Relaxed structures from a DFT study of Ta(NMe2)5 adsorbed on aminated monoclinic HfO2(001), with 3.8 bridging NH2 and 3.8 bridging OH per nm²

They can include metastable forms and reference structures, such as a clean host or a free molecule. Learned potentials proposed many of the starting structures, and made any amorphous part.

A slab (C10H54Hf32N13O64Ta), relaxed in r2SCAN+rVV10 with the first 40 atoms held:
174
Lattice="10.179 0 0 0 10.3684 0 0 0 36" pbc="T T F"
H 4.284 1.05 5.001
H 9.373 1.047 5
H 4.287 6.232 5
H 9.374 6.232 5.001
H 3.098 2.048 5.49
H 8.188 2.046 5.488
H 3.101 7.231 5.486
H 8.187 7.23 5.488
N 3.767 1.36 5.815
N 8.857 1.359 5.814
N 3.769 6.543 5.813
N 8.856 6.543 5.814
O 4.429 3.962 6.258
O 9.518 3.962 6.258
O 4.428 9.146 6.258
O 9.518 9.146 6.258
H 0.518 0.019 6.366
H 5.608 0.019 6.365
H 0.519 5.203 6.365
H 5.607 5.203 6.369
O 1.145 0.739 6.639
O 6.234 0.739 6.64
O 1.146 5.925 6.638
O 6.234 5.923 6.642
Hf 2.993 4.974 7.156
Hf 8.082 4.974 7.157
Hf 2.992 10.159 7.157
Hf 8.082 10.158 7.157
Hf 5.071 2.413 7.383
Hf 10.161 2.412 7.382
Hf 5.071 7.597 7.383
Hf 10.16 7.596 7.383
O 1.775 3.385 7.637
O 6.864 3.384 7.637
O 1.775 8.568 7.637
O 6.864 8.569 7.637
O 3.574 1.24 8.471
O 8.664 1.239 8.471
O 3.574 6.424 8.47
O 8.663 6.423 8.471
O 4.038 3.898 8.775
O 9.129 3.897 8.773
O 4.038 9.082 8.776
O 9.128 9.081 8.774
O 0.783 1.689 9.327
O 5.871 1.69 9.328
O 0.782 6.874 9.327
O 5.871 6.875 9.329
Hf 2.464 2.776 9.657
Hf 7.553 2.776 9.656
Hf 2.464 7.959 9.657
Hf 7.553 7.96 9.657
Hf 4.697 0.223 10.11
Hf 9.788 0.222 10.109
Hf 4.698 5.408 10.111
Hf 9.787 5.407 10.11
O 1.321 4.301 10.368
O 6.409 4.301 10.368
O 1.319 9.48 10.372
O 6.409 9.483 10.369
O 3.127 1.334 11.048
O 8.218 1.333 11.044
O 3.127 6.518 11.049
O 8.217 6.517 11.046
O 3.625 3.84 11.332
O 8.714 3.839 11.328
O 3.624 9.024 11.335
O 8.714 9.023 11.331
O 0.339 0.867 12.013
O 5.43 0.869 12.013
O 0.34 6.053 12.016
O 5.429 6.054 12.017
Hf 2.057 4.948 12.27
Hf 7.147 4.95 12.268
Hf 2.056 10.132 12.272
Hf 7.146 10.134 12.267
Hf 4.287 2.401 12.721
Hf 9.378 2.402 12.716
Hf 4.284 7.585 12.725
Hf 9.378 7.587 12.722
O 0.9 3.457 13.023
O 5.985 3.463 13.028
O 0.89 8.655 13.042
O 5.978 8.655 13.037
O 2.711 1.274 13.614
O 7.802 1.278 13.606
O 2.705 6.461 13.616
O 7.8 6.464 13.61
O 3.189 3.938 13.905
O 8.282 3.943 13.896
O 3.186 9.122 13.909
O 8.276 9.124 13.899
O 10.057 1.812 14.746
O 4.963 1.813 14.752
O 4.954 7.006 14.757
O 10.048 7.008 14.757
Hf 1.682 2.751 14.98
Hf 6.768 2.756 14.975
Hf 1.678 7.942 14.997
Hf 6.763 7.946 14.982
Hf 3.754 0.21 15.235
Hf 8.85 0.209 15.222
Hf 3.745 5.398 15.232
Hf 8.838 5.404 15.229
O 0.525 4.442 15.655
O 5.606 4.453 15.673
O 0.529 9.636 15.708
O 5.617 9.636 15.703
H 1.136 5.157 15.974
H 6.225 5.174 15.965
H 1.15 10.355 16.002
H 6.245 10.356 15.984
O 2.32 1.224 16.145
O 7.412 1.216 16.126
O 2.306 6.406 16.148
O 7.384 6.408 16.128
N 8.043 3.823 16.535
N 2.971 3.823 16.566
N 2.988 9.004 16.569
N 8.079 9.001 16.555
H 3.623 3.12 16.895
H 8.703 3.138 16.883
H 3.651 8.309 16.893
H 8.752 8.314 16.874
H 7.513 4.151 17.336
H 2.448 4.137 17.376
H 2.467 9.31 17.384
H 7.555 9.296 17.371
H 9.575 6.251 17.678
H 5.756 1.772 17.794
H 0.298 2.182 18.024
H 8.82 1.553 18.247
H 10.146 4.646 18.184
H 5.362 3.405 18.358
H 4.934 5.696 18.418
H 6.601 6.3 18.376
C 9.889 5.636 18.55
C 5.578 2.389 18.688
C 9.741 1.821 18.765
H 0.619 6.125 18.934
C 5.772 6.062 19.04
H 7.129 0.334 19.07
H 10.177 0.906 19.197
H 4.683 1.985 19.188
H 8.298 7.604 19.185
N 8.845 5.584 19.542
H 5.417 6.989 19.519
N 6.731 2.355 19.566
H 1.305 3.535 19.702
N 9.486 2.818 19.782
C 6.986 0.979 19.951
N 6.151 5.071 20.024
C 8.577 6.934 20.012
Ta 7.836 3.937 20.225
H 4.165 4.339 20.183
C 0.56 3.18 20.428
H 6.132 0.571 20.512
H 9.475 7.36 20.484
H 7.876 0.898 20.574
H 7.766 6.947 20.738
C 4.989 4.697 20.816
H 1 2.31 20.937
H 0.408 3.969 21.167
H 4.61 5.564 21.378
H 5.234 3.908 21.528
N 7.952 3.882 22.204
H 8.857 1.988 22.302
H 7.08 5.769 22.51
C 8.475 2.763 22.966
C 7.522 4.955 23.081
H 7.697 2.321 23.604
H 9.296 3.086 23.622
H 8.367 5.355 23.659
H 6.772 4.597 23.8

A slab (C10H54Hf32N13O64Ta), relaxed in r2SCAN+rVV10 with the first 40 atoms held:
174
Lattice="10.179 0 0 0 10.3684 0 0 0 36" pbc="T T F"
H 4.284 1.05 5.001
H 9.373 1.047 5
H 4.287 6.232 5
H 9.374 6.232 5.001
H 3.098 2.048 5.49
H 8.188 2.046 5.488
H 3.101 7.231 5.486
H 8.187 7.23 5.488
N 3.767 1.36 5.815
N 8.857 1.359 5.814
N 3.769 6.543 5.813
N 8.856 6.543 5.814
O 4.429 3.962 6.258
O 9.518 3.962 6.258
O 4.428 9.146 6.258
O 9.518 9.146 6.258
H 0.518 0.019 6.366
H 5.608 0.019 6.365
H 0.519 5.203 6.365
H 5.607 5.203 6.369
O 1.145 0.739 6.639
O 6.234 0.739 6.64
O 1.146 5.925 6.638
O 6.234 5.923 6.642
Hf 2.993 4.974 7.156
Hf 8.082 4.974 7.157
Hf 2.992 10.159 7.157
Hf 8.082 10.158 7.157
Hf 5.071 2.413 7.383
Hf 10.161 2.412 7.382
Hf 5.071 7.597 7.383
Hf 10.16 7.596 7.383
O 1.775 3.385 7.637
O 6.864 3.384 7.637
O 1.775 8.568 7.637
O 6.864 8.569 7.637
O 3.574 1.24 8.471
O 8.664 1.239 8.471
O 3.574 6.424 8.47
O 8.663 6.423 8.471
O 4.039 3.898 8.773
O 9.128 3.897 8.775
O 4.038 9.082 8.774
O 9.127 9.081 8.776
O 0.783 1.689 9.327
O 5.872 1.69 9.328
O 0.782 6.874 9.328
O 5.871 6.875 9.329
Hf 2.464 2.777 9.656
Hf 7.553 2.776 9.657
Hf 2.464 7.96 9.656
Hf 7.553 7.96 9.658
Hf 4.699 0.223 10.11
Hf 9.787 0.223 10.11
Hf 4.698 5.407 10.109
Hf 9.787 5.407 10.112
O 1.32 4.3 10.369
O 6.411 4.302 10.367
O 1.319 9.482 10.37
O 6.409 9.482 10.372
O 3.128 1.333 11.044
O 8.217 1.334 11.048
O 3.128 6.517 11.046
O 8.217 6.518 11.049
O 3.625 3.84 11.328
O 8.715 3.84 11.333
O 3.624 9.023 11.331
O 8.713 9.024 11.335
O 0.341 0.871 12.013
O 5.429 0.867 12.013
O 0.34 6.056 12.017
O 5.43 6.054 12.016
Hf 7.146 4.949 12.27
Hf 2.059 4.951 12.268
Hf 2.057 10.135 12.267
Hf 7.146 10.133 12.272
Hf 4.289 2.403 12.717
Hf 9.377 2.402 12.721
Hf 4.289 7.588 12.722
Hf 9.374 7.586 12.725
O 0.896 3.464 13.03
O 5.99 3.458 13.022
O 0.888 8.656 13.037
O 5.981 8.656 13.042
O 2.713 1.279 13.607
O 7.801 1.276 13.614
O 2.711 6.465 13.61
O 7.794 6.462 13.616
O 3.193 3.944 13.897
O 8.279 3.94 13.905
O 3.186 9.126 13.899
O 8.276 9.124 13.909
O 4.968 1.813 14.746
O 10.054 1.814 14.752
O 4.959 7.01 14.757
O 10.043 7.007 14.757
Hf 1.679 2.758 14.977
Hf 6.772 2.752 14.981
Hf 1.673 7.948 14.983
Hf 6.768 7.943 14.996
Hf 3.761 0.211 15.222
Hf 8.844 0.212 15.235
Hf 3.749 5.406 15.229
Hf 8.835 5.399 15.232
O 5.615 4.443 15.655
O 0.517 4.455 15.673
O 0.527 9.638 15.706
O 5.619 9.637 15.708
H 1.136 5.177 15.965
H 6.226 5.159 15.974
H 1.155 10.357 15.987
H 6.24 10.356 16.002
O 2.325 1.22 16.127
O 7.41 1.225 16.145
O 2.295 6.411 16.126
O 7.396 6.407 16.148
N 2.955 3.827 16.537
N 8.063 3.824 16.567
N 2.988 9.004 16.556
N 8.077 9.005 16.569
H 3.613 3.14 16.887
H 8.715 3.122 16.895
H 3.662 8.316 16.876
H 8.741 8.31 16.893
H 2.42 4.153 17.337
H 7.54 4.138 17.377
H 2.465 9.3 17.372
H 7.556 9.31 17.383
H 4.47 6.294 17.678
H 0.693 1.79 17.802
H 5.393 2.193 18.025
H 5.052 4.687 18.166
H 3.737 1.57 18.266
H 0.302 3.432 18.341
H 10.071 5.778 18.41
H 1.563 6.365 18.399
C 4.803 5.677 18.541
C 0.511 2.42 18.686
C 4.661 1.844 18.775
H 5.72 6.163 18.907
C 0.725 6.124 19.049
H 2.049 0.361 19.116
H 5.097 0.934 19.217
H 9.789 2.027 19.185
H 3.252 7.653 19.26
H 0.374 7.045 19.542
N 1.657 2.393 19.573
N 3.782 5.618 19.556
H 6.408 3.577 19.671
N 4.414 2.855 19.78
C 1.902 1.023 19.983
N 1.084 5.11 20.017
H 9.265 4.4 20.131
C 3.539 6.957 20.063
Ta 2.764 3.973 20.23
C 5.672 3.229 20.409
H 1.041 0.629 20.545
H 4.449 7.361 20.529
H 2.787 0.948 20.615
C 10.086 4.728 20.784
H 2.741 6.961 20.805
H 6.119 2.368 20.925
H 5.524 4.028 21.138
H 9.712 5.582 21.366
H 0.134 3.915 21.475
N 2.874 3.914 22.21
H 3.861 2.061 22.304
H 1.911 5.756 22.526
C 3.447 2.817 22.969
C 2.386 4.957 23.094
H 2.691 2.341 23.608
H 4.254 3.175 23.624
H 3.206 5.391 23.683
H 1.647 4.557 23.802

A slab (C10H54Hf32N13O64Ta), relaxed in r2SCAN+rVV10 with the first 40 atoms held:
174
Lattice="10.179 0 0 0 10.3684 0 0 0 36" pbc="T T F"
H 4.284 1.05 5.001
H 9.373 1.047 5
H 4.287 6.232 5
H 9.374 6.232 5.001
H 3.098 2.048 5.49
H 8.188 2.046 5.488
H 3.101 7.231 5.486
H 8.187 7.23 5.488
N 3.767 1.36 5.815
N 8.857 1.359 5.814
N 3.769 6.543 5.813
N 8.856 6.543 5.814
O 4.429 3.962 6.258
O 9.518 3.962 6.258
O 4.428 9.146 6.258
O 9.518 9.146 6.258
H 0.518 0.019 6.366
H 5.608 0.019 6.365
H 0.519 5.203 6.365
H 5.607 5.203 6.369
O 1.145 0.739 6.639
O 6.234 0.739 6.64
O 1.146 5.925 6.638
O 6.234 5.923 6.642
Hf 2.993 4.974 7.156
Hf 8.082 4.974 7.157
Hf 2.992 10.159 7.157
Hf 8.082 10.158 7.157
Hf 5.071 2.413 7.383
Hf 10.161 2.412 7.382
Hf 5.071 7.597 7.383
Hf 10.16 7.596 7.383
O 1.775 3.385 7.637
O 6.864 3.384 7.637
O 1.775 8.568 7.637
O 6.864 8.569 7.637
O 3.574 1.24 8.471
O 8.664 1.239 8.471
O 3.574 6.424 8.47
O 8.663 6.423 8.471
O 4.039 3.898 8.774
O 9.128 3.897 8.775
O 4.038 9.081 8.775
O 9.127 9.081 8.776
O 0.782 1.69 9.328
O 5.873 1.689 9.328
O 0.781 6.875 9.329
O 5.871 6.875 9.328
Hf 2.464 2.777 9.657
Hf 7.553 2.776 9.657
Hf 2.464 7.96 9.657
Hf 7.553 7.96 9.658
Hf 4.698 0.222 10.11
Hf 9.787 0.223 10.111
Hf 4.698 5.408 10.11
Hf 9.787 5.407 10.111
O 1.321 4.303 10.367
O 6.41 4.301 10.368
O 1.32 9.482 10.37
O 6.408 9.48 10.373
O 3.129 1.333 11.044
O 8.217 1.333 11.048
O 3.127 6.517 11.047
O 8.217 6.518 11.049
O 3.626 3.84 11.329
O 8.715 3.84 11.332
O 3.625 9.023 11.333
O 8.713 9.024 11.335
O 0.339 0.867 12.014
O 5.431 0.869 12.011
O 0.339 6.053 12.019
O 5.43 6.055 12.017
Hf 2.058 4.95 12.268
Hf 7.146 4.949 12.27
Hf 2.057 10.134 12.269
Hf 7.146 10.133 12.272
Hf 4.291 2.402 12.717
Hf 9.376 2.4 12.72
Hf 4.287 7.587 12.725
Hf 9.375 7.587 12.725
O 0.9 3.455 13.019
O 5.988 3.462 13.027
O 0.89 8.655 13.039
O 5.978 8.656 13.045
O 2.715 1.277 13.607
O 7.8 1.276 13.614
O 2.71 6.462 13.613
O 7.795 6.462 13.615
O 3.193 3.942 13.899
O 8.279 3.939 13.904
O 3.187 9.124 13.904
O 8.275 9.124 13.907
O 4.971 1.811 14.742
O 10.056 1.812 14.75
O 4.957 7.006 14.764
O 10.043 7.012 14.76
Hf 1.681 2.756 14.972
Hf 6.771 2.755 14.986
Hf 1.674 7.949 14.989
Hf 6.766 7.944 14.996
Hf 3.763 0.211 15.225
Hf 8.844 0.212 15.233
Hf 3.746 5.4 15.231
Hf 8.836 5.402 15.228
O 0.52 4.452 15.641
O 5.611 4.447 15.667
O 0.528 9.641 15.707
O 5.62 9.637 15.711
H 1.135 5.169 15.951
H 6.23 5.167 15.963
H 1.152 10.36 15.992
H 6.241 10.354 16.007
O 2.331 1.226 16.128
O 7.414 1.227 16.145
O 2.295 6.411 16.132
O 7.394 6.406 16.143
N 2.941 3.835 16.554
N 8.072 3.828 16.564
N 2.985 9.009 16.563
N 8.077 9.003 16.567
H 3.579 3.142 16.927
H 8.732 3.127 16.884
H 3.654 8.324 16.897
H 8.742 8.31 16.889
H 2.399 4.19 17.338
H 7.558 4.136 17.382
H 2.462 9.322 17.373
H 7.557 9.307 17.383
H 5.025 1.848 17.738
H 5.502 5.787 17.997
H 0.466 5.993 17.991
H 3.767 6.216 18.073
H 1.776 1.698 18.302
H 5.396 3.487 18.302
H 0.084 2.189 18.468
C 5.202 2.47 18.636
H 0.23 4.356 18.626
C 4.686 6.127 18.655
H 3.65 0.424 18.941
C 0.447 5.383 18.909
H 2.003 7.456 18.866
C 0.97 1.822 19.021
H 4.977 7.136 18.993
H 6.115 2.062 19.095
H 0.689 0.83 19.413
N 4.072 2.413 19.543
H 9.796 5.762 19.524
N 1.715 5.494 19.612
N 4.496 5.229 19.772
C 1.977 6.91 19.82
C 3.825 1.014 19.854
H 6.557 4.721 19.869
N 1.338 2.725 20.087
Ta 2.945 3.979 20.235
H 2.923 7.069 20.334
H 4.703 0.575 20.351
H 1.173 7.356 20.426
H 2.961 0.898 20.505
H 9.505 3.269 20.5
C 5.744 5.099 20.507
H 6.071 6.075 20.893
C 0.224 2.886 21.007
H 5.633 4.414 21.349
H 10.13 1.919 21.454
H 0.476 3.578 21.811
N 3.09 4.039 22.201
H 2.777 6.109 22.345
H 3.431 1.978 22.41
C 3.333 2.872 23.023
C 2.97 5.249 22.985
H 4.257 2.987 23.608
H 3.891 5.445 23.553
H 2.509 2.711 23.733
H 2.146 5.171 23.708

A slab (C10H54Hf32N13O64Ta), relaxed in r2SCAN+rVV10 with the first 40 atoms held:
174
Lattice="10.179 0 0 0 10.3684 0 0 0 36" pbc="T T F"
H 4.284 1.05 5.001
H 9.373 1.047 5
H 4.287 6.232 5
H 9.374 6.232 5.001
H 3.098 2.048 5.49
H 8.188 2.046 5.488
H 3.101 7.231 5.486
H 8.187 7.23 5.488
N 3.767 1.36 5.815
N 8.857 1.359 5.814
N 3.769 6.543 5.813
N 8.856 6.543 5.814
O 4.429 3.962 6.258
O 9.518 3.962 6.258
O 4.428 9.146 6.258
O 9.518 9.146 6.258
H 0.518 0.019 6.366
H 5.608 0.019 6.365
H 0.519 5.203 6.365
H 5.607 5.203 6.369
O 1.145 0.739 6.639
O 6.234 0.739 6.64
O 1.146 5.925 6.638
O 6.234 5.923 6.642
Hf 2.993 4.974 7.156
Hf 8.082 4.974 7.157
Hf 2.992 10.159 7.157
Hf 8.082 10.158 7.157
Hf 5.071 2.413 7.383
Hf 10.161 2.412 7.382
Hf 5.071 7.597 7.383
Hf 10.16 7.596 7.383
O 1.775 3.385 7.637
O 6.864 3.384 7.637
O 1.775 8.568 7.637
O 6.864 8.569 7.637
O 3.574 1.24 8.471
O 8.664 1.239 8.471
O 3.574 6.424 8.47
O 8.663 6.423 8.471
O 4.038 3.898 8.775
O 9.127 3.897 8.776
O 4.038 9.082 8.775
O 9.129 9.081 8.773
O 0.783 1.69 9.327
O 5.872 1.69 9.328
O 0.782 6.873 9.328
O 5.872 6.874 9.329
Hf 2.464 2.776 9.658
Hf 7.553 2.775 9.658
Hf 2.464 7.96 9.657
Hf 7.554 7.96 9.656
Hf 4.697 0.223 10.11
Hf 9.787 0.223 10.109
Hf 4.698 5.407 10.111
Hf 9.787 5.406 10.11
O 1.32 4.298 10.37
O 6.409 4.298 10.372
O 1.32 9.484 10.369
O 6.408 9.483 10.368
O 3.127 1.333 11.048
O 8.217 1.333 11.047
O 3.128 6.517 11.047
O 8.217 6.516 11.045
O 3.625 3.839 11.334
O 8.714 3.839 11.335
O 3.623 9.024 11.331
O 8.714 9.023 11.324
O 0.339 0.869 12.016
O 5.43 0.871 12.014
O 0.341 6.052 12.014
O 5.43 6.054 12.015
Hf 2.056 4.947 12.271
Hf 7.147 4.949 12.272
Hf 2.057 10.134 12.27
Hf 7.147 10.134 12.265
Hf 4.289 2.402 12.724
Hf 9.378 2.403 12.724
Hf 4.283 7.584 12.721
Hf 9.378 7.587 12.717
O 0.894 3.465 13.036
O 5.984 3.468 13.04
O 0.895 8.649 13.031
O 5.977 8.653 13.03
O 2.712 1.277 13.614
O 7.797 1.281 13.612
O 2.704 6.459 13.613
O 7.803 6.464 13.608
O 3.188 3.937 13.907
O 8.279 3.943 13.912
O 3.187 9.123 13.902
O 8.278 9.128 13.884
O 4.967 1.813 14.757
O 10.054 1.817 14.755
O 4.952 7.002 14.75
O 10.048 7.005 14.754
Hf 1.68 2.755 14.991
Hf 6.769 2.758 14.992
Hf 1.679 7.942 14.985
Hf 6.765 7.938 14.972
Hf 3.755 0.211 15.229
Hf 8.84 0.212 15.219
Hf 3.75 5.395 15.231
Hf 8.838 5.401 15.238
O 0.523 4.447 15.689
O 5.606 4.444 15.696
O 0.531 9.639 15.68
O 5.619 9.633 15.696
H 1.141 5.163 15.993
H 6.232 5.172 15.974
H 6.248 10.345 15.989
H 1.149 10.354 15.987
O 2.322 1.224 16.144
O 7.41 1.22 16.143
O 2.316 6.412 16.143
O 7.359 6.386 16.119
N 8.098 8.971 16.511
N 2.976 3.825 16.568
N 8.072 3.823 16.571
N 2.984 9.008 16.561
H 8.809 8.287 16.75
H 3.637 3.131 16.897
H 8.738 3.131 16.896
H 3.638 8.307 16.89
H 2.45 4.133 17.378
H 7.545 4.123 17.384
H 7.65 9.199 17.393
H 2.461 9.322 17.371
H 10.005 6.636 17.512
H 5.708 8.429 18.066
H 9.633 9.988 18.29
H 6.366 0.336 18.415
H 8.496 6.364 18.413
C 9.58 6.423 18.513
H 1.73 7.53 18.602
H 1.086 0.055 18.824
H 9.959 5.426 18.791
H 9.97 1.253 18.907
C 0.013 0.181 19.04
H 6.293 7.141 19.136
C 5.976 8.182 19.102
N 9.974 7.459 19.438
C 6.632 0.094 19.453
C 1.237 7.492 19.583
N 7.034 9.065 19.578
H 7.447 0.755 19.747
H 5.065 8.293 19.709
H 5.758 0.311 20.084
H 1.617 6.586 20.085
H 1.545 8.356 20.173
N 9.856 10.112 20.384
Ta 8.645 8.477 20.596
H 8.18 4.567 20.749
H 9.716 5.443 20.921
H 1.566 0.362 21.087
N 8.011 6.629 21.199
C 0.497 0.452 21.34
C 8.7 5.364 21.303
H 0.269 1.528 21.354
H 6.087 5.793 21.432
C 6.738 6.548 21.897
H 6.214 7.505 21.874
H 7.747 0.597 22.026
H 0.352 0.054 22.343
H 8.756 5.029 22.351
N 8.456 9.047 22.526
C 7.973 10.36 22.904
H 6.87 6.26 22.95
H 9.138 7.277 23.418
H 8.704 0.547 23.512
H 7.057 10.273 23.506
C 8.839 8.288 23.695
H 9.683 8.759 24.224
H 8.011 8.22 24.415
